Simulation summary

| compound | symmetry | case | functional | remark | result |
|---|---|---|---|---|---|
| ordered Si<sub>0.5</sub>Ge<sub>0.375</sub>Sn<sub>0.125</sub> | Pm | - | DFT-PBEsol | without LO-TO splitting | maximum zone-center phonon frequency (no LO-TO splitting) 469 cm⁻¹ |
| Ag<sub>2</sub>ZnAsS<sub>4</sub> | I-42m | in the Cu<sub>2</sub>ZnAsS<sub>4</sub> lattice | DFT-r2SCAN | - | computed bandgap energy 0.0 eV |
| MoCu<sub>3</sub> | Pmm2 | - | r2SCAN+rVV10 | - | N(E) within ~0.2 eV of E<sub>F</sub> 0.566 states/eV per atom; Fermi velocity averaged over the Fermi surface 3.256 10⁵ m/s |
| MoIr<sub>3</sub> | P6<sub>3</sub>/mmc | (0001) plane strained biaxially by +1.5%, remaining dimensions unchanged | PET-OMat-S (machine-learned potential) | without LO-TO splitting | maximum zone-center phonon frequency (no LO-TO splitting) 196 cm⁻¹ |